Calculated properties

PBEsol predicts that C1 Cu1 Hf3 (space group Cmcm, No. 63) (remark: without LO-TO splitting) has a highest-frequency Γ mode without LO–TO splitting of 592 1/cm.